Computed values

We ran r²SCAN on a Ga atom (bonded to 4 O; 3.21 Å from the defect) at interstitial H (charge -1; as H on metal; nearest metals Ga at 1.6 Å, Zn at 1.9 Å, Ga at 3.0 Å, Ga at 3.2 Å and Ga at 3.2 Å) in Ga-Zn-O in the amorphous phase (Ga:Zn at. ratio 5:1) (remark: such values missed their lab check; a learned potential made the glass; usually not the lowest form at this charge) and found that its quadrupole interaction constant C_Q of the ⁷¹Ga nucleus is -11.5 MHz and its η (EFG) is 0.21.
We ran r²SCAN on a Ga atom (bonded to 4 O; to 5 O without the defect; 2.95 Å from the defect) at an O vacancy with two H 4.2 and 7.2 Å away (charge +2; as one H on metal and a hydroxyl; the missing O was bonded to 3 Ga; the metals nearest to the vacant site are Ga at 1.9 Å, Ga at 2.2 Å, Ga at 2.3 Å, Ga at 3.0 Å and Ga at 3.0 Å) in In-Ga-O in the amorphous phase (In:Ga at. ratio 1:5) (remark: such values missed their lab check; a learned potential made the glass) and found that its quadrupole interaction constant C_Q of the ⁷¹Ga nucleus is 22.9 MHz and its η (EFG) is 0.84.
When a Ga atom (bonded to 4 O; 2.34 Å from the defect) at interstitial H (charge -1; as H on metal; nearest metals Ga at 1.6 Å, Zn at 2.1 Å, Ga at 2.3 Å, Ga at 2.9 Å and Ga at 3.1 Å) in amorphous Ga-Zn oxide (Ga:Zn = 2:1) is calculated with r²SCAN (remark: such values missed their lab check; a learned potential made the glass; usually not the lowest form at this charge; includes a lasting rearrangement of the glass), the quadrupole interaction constant C_Q of the ⁷¹Ga nucleus is 22.9 MHz and the η (EFG) is 0.28.
When a Ga atom (bonded to 5 O at 1.86 to 2.10 Å) in In-Ga-O in the amorphous phase (In:Ga at. ratio 1:2) (undefected host, quenched structure no. 8) is calculated with r²SCAN (remark: such values missed their lab check; a learned potential made the glass), the quadrupole interaction constant C_Q of the ⁷¹Ga nucleus is 23.5 MHz and the η (EFG) is 0.78.